Simulation summary

Task: estimate the DFT (PBE) result for NiCoCuGe2 in Pm (4/4 SL) (remark: doubtful: the result may have an error that comes from the set-up or the analysis).
Answer: average bond length from Co to its 10 closest atoms 2.491 angstrom and average bond length from Ni to its 10 closest atoms 2.506 angstrom

Q: What does DFT (PBEsol) give for CoPdGeSi in Pm?
A: The average bond length from Co to its 10 closest atoms is 2.589 angstrom.